Simulation summary

## VO(AsO4) (P4/n, no. 85)
r2SCAN+rVV10 results
theoretical electronic band gap: 2.5 eV